PBEsol gives Sn₃N₄ (I4̄3d, No. 220) a ρ_calc of 6.680 g/cm3, an average nearest-neighbor distance ⟨dNN⟩ of 2.058 Å, an a-axis length of 7.428 Å and a minimum nearest-neighbour distance for Sn of 2.058 Å. As measured, Sn3N4 (γ, spinel, Fd-3m) has a density of 7.42 g/cm³.
PBEsol gives NiFe (P6̄m2, No. 187) a ρ_calc of 8.836 g/cm3, an average nearest-neighbor distance ⟨dNN⟩ of 2.475 Å, an a-axis length of 2.475 Å, a lattice constant c of 4.058 Å and a mean distance d_avg of the 12 nearest atoms from the Ni site of 2.478 Å. Experimentally, NiFe (tetrataenite, P4/mmm) has a density of 8.28 g/cm³.
PBE predicts that CdHgSe2 (R3m) has a ρ_calc of 6.473 g/cm3, an average nearest-neighbor distance ⟨dNN⟩ of 2.692 Å, an a-axis length of 4.408 Å, a lattice constant c of 21.54 Å and a mean distance d_avg of the 4 nearest atoms from the Se site of 2.697 Å.
PBE+D3(BJ) gives Nb₂Mo₂SSe₇ (P3m1, No. 156) a ρ_calc of 6.631 g/cm3, an average nearest-neighbor distance ⟨dNN⟩ of 2.540 Å, an a-axis length of 3.331 Å, a lattice constant c of 25.09 Å and a mean distance d_avg of the 6 nearest atoms from the Nb site of 2.577 Å.
PBEsol predicts that Zn2SSe (R-3m) has a ρ_calc of 5.882 g/cm3, an average nearest-neighbor distance ⟨dNN⟩ of 2.553 Å, an a-axis length of 3.629 Å, a lattice constant c of 17.95 Å and a mean distance d_avg of the 6 nearest atoms from the Zn site of 2.575 Å.
PBE predicts that BAlN₂ (P3m1, No. 156) has a ρ_calc of 3.271 g/cm3, an average nearest-neighbor distance ⟨dNN⟩ of 1.648 Å, an a-axis length of 2.870 Å, a lattice constant c of 4.682 Å and a mean distance d_avg of the 4 nearest atoms from the B site of 1.686 Å.
PBE predicts that Pb₃SnO (Pm3̄m, No. 221) has a ρ_calc of 9.523 g/cm3, an average nearest-neighbor distance ⟨dNN⟩ of 2.756 Å, an a-axis length of 5.090 Å and a mean distance d_avg of the 2 nearest atoms from the Pb site of 2.545 Å.
PBEsol gives ScPb2TaO6 (Imm2) (Pmm2 order with 100% unlike pairs) a ρ_calc of 9.004 g/cm3, an average nearest-neighbor distance ⟨dNN⟩ of 2.064 Å, an a-axis length of 5.758 Å, a lattice parameter b of 8.094 Å and a lattice constant c of 5.828 Å.
PBEsol gives HfZr3O8 (I-42m) a ρ_calc of 7.284 g/cm3, an average nearest-neighbor distance ⟨dNN⟩ of 2.067 Å, an a-axis length of 5.060 Å and a lattice constant c of 20.66 Å.
r2SCAN gives Au₂HgSiTe₄ (I4̄2m, No. 121) a ρ_calc of 7.605 g/cm3, an average nearest-neighbor distance ⟨dNN⟩ of 2.644 Å, an a-axis length of 6.353 Å, a lattice constant c of 12.26 Å and a mean distance d_avg of the 4 nearest atoms from the Au site of 2.721 Å.
PBE predicts that CuFeC₂O₆ (R3̄, No. 148) has a ρ_calc of 4.051 g/cm3, an average nearest-neighbor distance ⟨dNN⟩ of 1.465 Å, an a-axis length of 4.708 Å, a lattice constant c of 15.33 Å and a mean distance d_avg of the 6 nearest atoms from the Cu site of 2.207 Å.
r2SCAN gives MnSeO₄ (Cmcm, No. 63) (↑↓↑↓ spin stacking of (001) planes) a ρ_calc of 4.183 g/cm3 and an average nearest-neighbor distance ⟨dNN⟩ of 1.728 Å. Experiment gives MnSeO4 (α, NiSO4 type, Cmcm) a density of 4.175 g/cm³ (X-ray density).
PBEsol gives Al₇As₆Sb (R3m, No. 160) a ρ_calc of 3.805 g/cm3, an average nearest-neighbor distance ⟨dNN⟩ of 2.468 Å, an a-axis length of 4.062 Å, a lattice constant c of 69.66 Å and a mean distance d_avg of the 4 nearest atoms from the Al site of 2.489 Å.
PBEsol gives Hf₃Si₃N₈ (Pm, No. 6) a ρ_calc of 6.626 g/cm3, an average nearest-neighbor distance ⟨dNN⟩ of 1.820 Å, an a-axis length of 7.843 Å, a lattice parameter b of 3.149 Å, a lattice constant c of 8.252 Å and a lattice parameter β (conventional cell) of 115.9 deg.
PBE+D3(BJ) gives MoCrS₆ (Pm, No. 6) a ρ_calc of 2.874 g/cm3, an average nearest-neighbor distance ⟨dNN⟩ of 2.087 Å, an a-axis length of 5.610 Å, a lattice parameter b of 6.821 Å, a lattice constant c of 5.851 Å and a lattice parameter β (conventional cell) of 118.6 deg.
r2SCAN predicts that Mg₂Sn₂GeO₈ (C2/m, No. 12) has a ρ_calc of 5.011 g/cm3, an average nearest-neighbor distance ⟨dNN⟩ of 1.940 Å, an a-axis length of 12.98 Å, a lattice parameter b of 3.103 Å, a lattice constant c of 9.834 Å and a lattice parameter β (conventional cell) of 125.5 deg.
PBE gives CdCuAl₄O₈ (F4̄3m, No. 216) (+2% (001) biaxial strain) a ρ_calc of 4.675 g/cm3, an average nearest-neighbor distance ⟨dNN⟩ of 1.945 Å, a distance from copper to the closest atom in its first coordination shell of 2.037 Å, a maximum first-shell Cu–neighbour separation r_max of 2.037 Å and a strain along the (001) plane normal of -2.920 %.
PBEsol predicts that rock-salt LaN has a ρ_calc of 7.020 g/cm3, an average nearest-neighbor distance ⟨dNN⟩ of 2.625 Å, an a-axis length of 5.250 Å and a mean distance d_avg of the 6 nearest atoms from the N site of 2.625 Å. As measured, it has a density of 6.73 g/cm³ and a = 5.305 Å (B1).
PBE predicts that chalcopyrite AgGaS₂ (starting from the monoclinic Cc structure) has a ρ_calc of 4.540 g/cm3, an average nearest-neighbor distance ⟨dNN⟩ of 2.378 Å, an a-axis length of 5.772 Å, a lattice constant c of 10.62 Å and a minimum nearest-neighbour distance for Ag of 2.563 Å. Experimentally, it has a density of 4.72 g/cm³ (chalcopyrite, X-ray) and a = 5.755, c = 10.28 Å (chalcopyrite, 298 K).
PBE gives Sn₂HgSeTe₂ (P3m1, No. 156) a ρ_calc of 7.161 g/cm3, an average nearest-neighbor distance ⟨dNN⟩ of 3.064 Å, an a-axis length of 4.408 Å, a lattice constant c of 10.64 Å and a mean distance d_avg of the 6 nearest atoms from the Hg site of 3.069 Å.
PBEsol predicts that Cd₅S₄Te (I4/m, No. 87) has a ρ_calc of 6.447 g/cm3, an average nearest-neighbor distance ⟨dNN⟩ of 2.634 Å, an a-axis length of 8.707 Å, a lattice constant c of 5.558 Å and a mean distance d_avg of the 6 nearest atoms from the Cd site of 2.765 Å.
PBE predicts that zinc-blende InP (F-43m) has a ρ_calc of 4.577 g/cm3, an average nearest-neighbor distance ⟨dNN⟩ of 2.580 Å, an a-axis length of 5.959 Å and a mean distance d_avg of the 4 nearest atoms from the In site of 2.580 Å. Measurements on it find a density of 4.79 g/cm³ (cubic) and a = 5.869 Å (cubic).
PBE gives InAuSb₂ (R3m, No. 160) a ρ_calc of 6.979 g/cm3, an average nearest-neighbor distance ⟨dNN⟩ of 2.747 Å, an a-axis length of 4.540 Å, a lattice constant c of 22.20 Å and a mean distance d_avg of the 4 nearest atoms from the Au site of 2.718 Å.
PBEsol gives Sr₂SnZrO₆ (I4/m, No. 87) a ρ_calc of 5.914 g/cm3, an average nearest-neighbor distance ⟨dNN⟩ of 2.169 Å, an a-axis length of 5.720 Å, a lattice constant c of 8.258 Å and a mean distance d_avg of the 6 nearest atoms from the Zr site of 2.076 Å.